formula	symmetry	system	method	remark	result	measured
tetragonal As2 Ba1 Cr1 Cu1	#119	neutral chromium-on-arsenic antisite defect, 25-atom host supercell	DFT (r2SCAN)	-	mean density of states in a window of roughly ±0.4 eV centred on EF 0.429 states/eV per atom; spin polarization around the Fermi energy 70.87 %; total magnetic moment per cell 20.35 Bohr magnetons; largest on-site spin moment 3.940 Bohr magnetons	-
rhombohedral Al8 As7 P1	#146	neutral phosphorus self-interstitial, 64-atom supercell, referenced to the pure elements	DFT (r2SCAN)	-	formation enthalpy 2.40 eV	-
monoclinic Al4 Cu4 Mo3	#8	-	DFT (r2SCAN)	-	lattice parameter a 9.075 angstrom; b-axis lattice constant 3.628 angstrom; unit-cell parameter c 9.692 angstrom	-
(100) tetragonal Mg5 Se4 Te1 surface	#119	8.6 Å thick layer	DFT (r2SCAN)	-	conduction band minimum below the vacuum level 3.10 eV	-
(112̄0) hexagonal C2 S1 V4 Zn1 surface	#187	4.5 Å thick layer	DFT (LDA)	-	mean density of states in a window of roughly ±0.2 eV centred on EF 0.625 states/eV per atom	-
K4ZnSb2	R-3m	(11-20) surface, 5.9 Å film	HSE12	-	conduction band minimum below the vacuum level 1.42 eV	-
trigonal Bi2 La3 S1	#164	-	DFT (PBEsol)	-	atomic volume 31.4 Å^3/atom	-
triclinic Cd7 Mg1 S4 Se4	#1	zinc incorporated on the cadmium sublattice (site 2 of 7), site fraction 1/14	PET-OMAD-S (machine-learned potential)	-	substitution energy -0.20 eV	-
(112̄0) rhombohedral Ag2 Ga1 In1 Y4 surface	#166	12.8 Å thick layer	hybrid DFT (HSE06)	-	mean density of states in a window of roughly ±0.2 eV centred on EF 0.500 states/eV per atom	-
MgRh5Zn4	P4/mmm	-	PET-OMAD-S (machine-learned potential)	without LO-TO splitting	highest-frequency Γ mode without LO–TO splitting 313 cm^-1	-
cubic Cl6 Fr2 In1 Li1	#225	neutral lithium self-interstitial, 30-atom host supercell	hybrid DFT (HSE06)	-	calculated largest spacing between adjacent energy levels near the Fermi level 3.592 eV; calculated E_gap (HOMO-LUMO) 0.000 eV	-
monoclinic Fe5 S8 V1	#6	-	DFT (r2SCAN)	-	theoretical density 4.488 g/cm3; mean nearest-neighbour distance 2.198 angstrom; lattice parameter a 8.714 angstrom; b-axis lattice constant 3.218 angstrom; unit-cell parameter c 8.795 angstrom; conventional unit cell angle β 118.4 deg	-
(112̄0) hexagonal N2 P1 Sn1 Zr4 surface	#187	6.7 Å thick layer	HSE12s	-	calculated energy band gap 0.00 eV	-
hexagonal ZrO	-	boron incorporated on the oxygen sublattice, site fraction 1/18	DFT (r2SCAN)	-	lattice parameter a 5.335 angstrom; unit-cell parameter c 3.163 angstrom; mean dopant–neighbour distance over the 5 closest atoms 2.275 angstrom; atomic volume change ΔΩ/Ω0 1.341 %	-
rhombohedral Cu1 La1 O3	#167	-	DFT (r2SCAN)	-	lattice parameter a 5.484 angstrom; unit-cell parameter c 13.18 angstrom	a = 5.499, c = 13.217 Å (trigonal)
hexagonal Cu2 Sn3	#194	-	BEEF-vdW	-	atomic volume 22.1 Å^3/atom	-
Sc3Al3N2O6	C2/m	Sn substituting for Sc (4-fold site), 1 in 6	DFT (PBEsol)	doubtful	total magnetic moment per cell 0.125 Bohr magnetons; largest on-site spin moment 0.018 Bohr magnetons	-
hexagonal Ga1 Ir1 Sc1	#189	-	PET-OMat-S (machine-learned potential)	-	lowest zone-center optical phonon frequency (negative if imaginary) 74.25 cm^-1	-
(112̄0) rhombohedral F2 Ni1 Pd1 surface	#166	7.1 Å thick layer	hybrid DFT (HSE06)	-	magnetization M 0.40 Bohr magnetons per atom	-
Y2ZnAl	Amm2	Cd substituting for Zn, 1 in 6	r2SCAN+SOC	doubtful: it includes the strain energy of another functional's geometry	substitution energy 0.11 eV	-
tetragonal Ag2 Be1 Si1 Te4	#82	tin incorporated on the silicon sublattice, site fraction 1/4	PET-OMat-S (machine-learned potential)	-	substitution energy -0.27 eV	-
ScIrSn	P-62m	-	hybrid DFT (HSE06)	-	calculated energy band gap 0.00 eV	-
monoclinic Al2 Cu1 Ti3	#10	neutral aluminum-on-copper antisite defect, 24-atom host supercell	OFR2	-	mean density of states in a window of roughly ±0.4 eV centred on EF 0.909 states/eV per atom	-
chalcopyrite ZnGeSb₂	-	tin incorporated on the antimony sublattice, site fraction 1/16	DFT (r2SCAN)	-	lattice parameter a 6.104 angstrom; unit-cell parameter c 12.21 angstrom; mean dopant–neighbour distance over the 4 closest atoms 2.632 angstrom; atomic volume change ΔΩ/Ω0 -0.088 %	-
Sc4PtCu2Ga	R-3m	(10-10) surface, 5.3 Å film	DFT (PBEsol)	-	mean density of states in a window of roughly ±0.2 eV centred on EF 0.862 states/eV per atom	-
(100) tetragonal Ga2 Rh2 Sr1 surface	#129	8.7 Å thick layer	hybrid DFT (HSE06)	doubtful	mean density of states in a window of roughly ±0.2 eV centred on EF 0.293 states/eV per atom	-
orthorhombic CuGeO₃	-	-	optB86b-vdW+U	not the ground state	largest on-site spin moment 0.720 Bohr magnetons	-
cubic Ba1 O4 Sr3	#221	bromine incorporated on the oxygen sublattice (next to 2 Ba and 4 Sr), site fraction 1/16	DFT (PBEsol)	doubtful: the moment doesn't fit the electron count, so bands are partly filled on this k-mesh	total magnetic moment per cell 0.777 Bohr magnetons; largest on-site spin moment 0.017 Bohr magnetons	-
orthorhombic Au2 Ca1 S4 Si1	#23	-	mBJ	-	absorption edge at α = 10 μm⁻¹ 3.477 eV; reflectivity at 589 nm 18.10 %; refractive index at 589 nm 2.481; extinction coefficient k at 589 nm 0.000; refractive index at 193 nm 2.254; extinction coefficient k at 193 nm 1.372	-
monoclinic Br6 Tl2 Zr1	#12	-	DFT (LDA)	-	atomic volume 29.3 Å^3/atom	-
ilmenite-type CaSnO₃	-	gadolinium incorporated on the calcium sublattice, 25% Gd-doped	DFT (PBEsol)	-	lattice parameter a 5.589 angstrom; unit-cell parameter c 15.11 angstrom; mean dopant–neighbour distance over the 6 closest atoms 2.330 angstrom; atomic volume change ΔΩ/Ω0 2.301 %	-
monoclinic Ag2 Ga2 S1 Se3	#5	-	GAM	doubtful: it includes the strain energy of another functional's geometry	enthalpy of formation -0.41 eV atom⁻¹	-